crystal  case  theory  remark  result
pristine Ir(111) slab  band of the antisymmetric N-C stretch of CH3 bonded to N (mixed with the rock of CH3 bonded to N; the 2nd highest in wavenumber of 3 such; one mode per cell) at the reacting site after the step Ti(NMe2)4 → Ti(NMe2)3* + NMe2*, simulation cell of 1.0 nm²  DFT (PBEsol)  the product may have lower forms  d<sub>avg</sub> of the bonds involved in the stretching mode 1.461 Å
amorphous SiO<sub>2</sub> surface carrying 4.1 × 10¹⁴ OH/cm²  band of the Si-O stretch of OH bonded to Si (the lower in wavenumber of 2 such; one mode per cell) at the reacting site before the step O-SiHCl2* + H2O → O-SiHCl(OH)* + HCl (earlier: SiHCl3 binds at O-H and loses Cl as HCl), simulation cell of 1.5 nm²  DFT (PBEsol)  one small patch, and a learned potential made the glass  d<sub>avg</sub> of the bonds involved in the stretching mode 1.638 Å
Si(100)-(2×1) with the dangling bond of each dimer atom saturated by H  band of the Si-H stretch of SiH bonded to three Si (4 modes per cell) at the reacting site before the step Si-H* + Mo(NtBu)2(NMe2)2 → Si-Mo(NtBu)2(NMe2)* + HNMe2, simulation cell of 1.2 nm²  r2SCAN+rVV10  -  d<sub>avg</sub> of the bonds involved in the stretching mode 1.493 Å; Cartesian spring constant between the bonded atoms along the internuclear axis 16.1 eV/Å²
hydroxylated α-Al<sub>2</sub>O<sub>3</sub>(0001) surface with 15.3 bridging OH groups per nm²  band of the Mo-O stretch of O bonded to two Al and Mo (mixed with the Al-O stretch of OH bonded to two Al; Al-O stretch of O bonded to two Al and Mo; one mode per cell) at the reacting site after the step O-H* + MoOCl4 → O-MoOCl3* + HCl, simulation cell of 1.4 nm²  r2SCAN+rVV10  the product may have lower forms  d<sub>avg</sub> of the bonds involved in the stretching mode 1.877 Å; Cartesian spring constant between the bonded atoms along the internuclear axis 17.5 eV/Å²
otherwise H-covered Ge(110)  band of the Ge-H stretch of GeH bonded to three Ge (one mode per cell) beside the reacting site before the step GeH4(g) → GeH3* + H* (at two bonded surface atoms (bare Ge and bare Ge)), 1.4 nm² cell  r2SCAN+rVV10  -  d<sub>avg</sub> of the bonds involved in the stretching mode 1.550 Å; Cartesian spring constant between the bonded atoms along the internuclear axis 14.3 eV/Å²
hydroxylated monoclinic HfO2(-111), with 2.3 terminal OH and 2.3 bridging OH per nm²  band of the Hf-O stretch of OH bonded to two Hf (one mode per cell) at the reacting site after the step O-MoF5* + H2O → O-MoF4(OH)* + HF (earlier: MoF6 binds at O-H and loses F as HF), 1.3 nm² cell  DFT (PBEsol)  other bonds also changed, which the equation doesn't show; the product may have lower forms  d<sub>avg</sub> of the bonds involved in the stretching mode 2.100 Å
Ru(0001) with 0.25 ML of O in hcp hollows, (2×2)  band of the symmetric C-H stretch of CH3 bonded to N (6 modes per cell) at the reacting site after the step Ti(NMe2)4 → Ti(NMe2)3* + NMe2*, simulation cell of 1.0 nm²  rev-vdW-DF2  the product may have lower forms  d<sub>avg</sub> of the bonds involved in the stretching mode 1.110 Å
MgO(111) with a bridging OH density of 13.1 nm⁻²  band of the antisymmetric Mg-O stretch of O bonded to Hf and three Mg (one mode per cell) at the reacting site after the step O-H* + Hf(NMe2)4 → O-Hf(NMe2)3* + HNMe2, simulation cell of 0.9 nm²  DFT (PBEsol)  the product may have lower forms  d<sub>avg</sub> of the bonds involved in the stretching mode 2.027 Å
pristine W(110) slab  band of the antisymmetric C-H stretch of CH3 bonded to C (the higher in wavenumber of 2 such; 2 modes per cell) at the reacting site after the step Ru(dmbd)(CO)3 → Ru(dmbd)(CO)2* + CO* (dmbd = 2,3-dimethylbutadiene), simulation cell of 1.1 nm²  r2SCAN+rVV10  the product may have lower forms  d<sub>avg</sub> of the bonds involved in the stretching mode 1.091 Å; Cartesian spring constant between the bonded atoms along the internuclear axis 30.5 eV/Å²
amorphous InGaZnO<sub>4</sub> surface carrying 6.9 × 10¹⁴ OH/cm²  band of the Ga-O stretch of OH bonded to Ga (the higher in wavenumber of 2 such; one mode per cell) at the reacting site before the step O-HfCl3* + H2O → O-HfCl2(OH)* + HCl (earlier: HfCl4 binds at O-H and loses Cl as HCl), simulation cell of 1.2 nm²  DFT (PBEsol)  one small patch, and a learned potential made the glass; other bonds also changed, which the equation doesn't show  d<sub>avg</sub> of the bonds involved in the stretching mode 1.786 Å
adsorbate-free β-Si<sub>3</sub>N<sub>4</sub>(0001) surface  band of the Si-C stretch of CH3 bonded to two Si (one mode per cell) at the reacting site after the step SiMe3(NMe2) → SiMe3* + NMe2*, simulation cell of 1.5 nm²  rev-vdW-DF2  the product may have lower forms  d<sub>avg</sub> of the bonds involved in the stretching mode 1.925 Å
pristine Mo(110) slab  band of the antisymmetric Mo-C stretch of C bonded to three Mo, O and W (the 3rd highest in wavenumber of 3 such; one mode per cell) at the reacting site after the step W(CO)6 → W(CO)5* + CO*, simulation cell of 1.1 nm²  DFT (PBEsol)  the product may have lower forms  d<sub>avg</sub> of the bonds involved in the stretching mode 2.195 Å
zinc-blende ZnS(110) slab bearing two intact H<sub>2</sub>S, one SH and one H for every three surface Zn atoms  band of the S-H stretch of SH bonded to Hf and Zn (2 modes per cell) at the reacting site after the step S-H* + HfCl4 → S-HfCl3* + HCl, simulation cell of 1.2 nm²  DFT (PBEsol)  the product may have lower forms  d<sub>avg</sub> of the bonds involved in the stretching mode 1.356 Å